formula	symmetry	method	result
Cr4 Nb1 Ni3 O12	P1	r²SCAN+U	mass per unit volume 5.55 g/cc
O5 Ti1 Zn3	P6_3/mmc	r²SCAN	mass per unit volume 4.83 g/cc; energy relative to the most stable decomposition products 143 meV atom⁻¹; crystal binding energy relative to isolated atoms 4.65 eV/atom
Cu5 O4 Ru1	P4/mmm	r²SCAN	mass per unit volume 6.72 g/cc; energy relative to the most stable decomposition products 274 meV atom⁻¹; crystal binding energy relative to isolated atoms 4.11 eV/atom; DOS(EF) 0.41 per eV per atom
Mn3MoN4	R-3m	r²SCAN	mass per unit volume 6.84 g/cc; energy relative to the most stable decomposition products 10 meV atom⁻¹; crystal binding energy relative to isolated atoms 4.92 eV/atom; DOS(EF) 0.12 per eV per atom